Computed values

[PBEsol] BaCuAgVS4 in C2: volume = 21.4 Å³/atom
[r2SCAN+SOC] HfZr3Ta4N4 in I4mm: volume = 14.4 Å³/atom
[r²SCAN] TiSiO4 in Cmmm, at 10 GPa: volume = 8.8 Å³/atom
[MS1] In2Ga2P3As in Cmm2: volume = 23.8 Å³/atom
[SG4] Ca6NiPd2In3 in Cmmm: volume = 23.9 Å³/atom
[LAK] CaMgZnAl in F-43m, at p = 3 GPa: volume = 20.3 Å³/atom
[r²SCAN] Cs2AlGaF8 in I4/mmm: volume = 15.6 Å³/atom
[MS-PBEl] BaCaSb2N2 in P-4m2: volume = 22.3 Å³/atom
[HISS] Ti4ZnPd in Cmmm: volume = 16.0 Å³/atom
[r²SCAN] ScNaO2 in R-3m: volume = 14.2 Å³/atom
[LDA] HfZrMoRh in P4mm: volume = 17.0 Å³/atom
[r²SCAN] B2SiGe3P2 in C2: volume = 16.4 Å³/atom